* (112) orthorhombic TiCuSi surface (Pnma, no. 62): r²SCAN E_surf 2.0 J/m^2
* NbNiH3 (Cmcm): r²SCAN volumetric mass density 7.17 g/cm^3, energy above the convex hull of competing phases -3 meV/atom, cohesion energy 3.80 eV atom⁻¹, density of states at the Fermi level 0.26 per eV per atom
* SnSiO4 (I-4): r²SCAN ΔEf -2.2 eV atom⁻¹
* HfAu (P4/nmm): optB86b-vdW volumetric mass density 16.30 g/cm^3, energy above the convex hull of competing phases -21 meV/atom, density of states at the Fermi level 0.50 per eV per atom
* monoclinic Rb₃MnO₃ (P2₁/c, no. 14): derived from the RPA on the spins' coupling (on r2SCAN+U's orbitals) magnitude of the RPA energy difference between FM and the most stable non-FM spin configuration 38 meV per magnetic atom
* trigonal K₃FeAs₂O₆ (P3̄m1, no. 164): r2SCAN+U theoretical smallest direct band-gap energy Eg,dir 1.83 eV
* tetragonal ordered CuTe₀.₅S₀.₅ (P4̄m2, no. 115): r²SCAN cell volume per atom 21 A^3/atom
* MnFeB3 (Cmcm), (170) surface: r²SCAN E_surf 1.9 J/m^2